We ran r²SCAN+rVV10 on perovskite GdScO3(110) deposited on hexagonal BeO(0001)A and found that its work of interfacial separation is 2.07 J/m^2, its shortest interatomic distance across the interface is 1.62 Å and its dipole-induced potential shift at the interface is -1.26 eV.
We ran r²SCAN+rVV10 on orthorhombic RuP2(101) deposited on cubic Ge(100) and found that its work of interfacial separation is 1.99 J/m^2, its shortest interatomic distance across the interface is 2.51 Å and its dipole-induced potential shift at the interface is 0.209 eV.
When CsCl-type NdCd(100) deposited on fcc Cu(100) is calculated with r²SCAN+rVV10, the work of interfacial separation is 2.60 J/m^2, the shortest interatomic distance across the interface is 2.67 Å and the work function difference (film minus the substrate) is -1.61 eV.
We ran r²SCAN+rVV10 on I4/mcm W5Si3(100) on Fm-3m LaSe(100) and found that its work of interfacial separation is 2.08 J/m^2, its shortest interatomic distance across the interface is 2.60 Å and its work function difference (film minus the substrate) is 2.16 eV.
When orthorhombic Ni3B(011) deposited on columbite MgNb2O6(110) is calculated with r²SCAN+rVV10 (remark: this method failed a lab check: work of separation), the work of interfacial separation is 1.66 J/m^2.
When cubic TmAu(111) deposited on trigonal BaMg2Sb2(0001), lattice match 2 is calculated with r²SCAN+rVV10 (remark: this method failed a lab check: work of separation), the work of interfacial separation is 1.76 J/m^2.
We ran r²SCAN+rVV10 on F-43m ScPtSb(100) on Fd-3m Si(100), fit 4 and found that its work of interfacial separation is 2.14 J/m^2, its shortest interatomic distance across the interface is 2.32 Å and its dipole-induced potential shift at the interface is -0.661 eV.
When tetragonal Bi2O2Te(112) deposited on hexagonal WSe2(0001) is calculated with r²SCAN+rVV10, the work of interfacial separation is 0.378 J/m^2, the shortest interatomic distance across the interface is 3.40 Å and the dipole-induced potential shift at the interface is -0.0176 eV.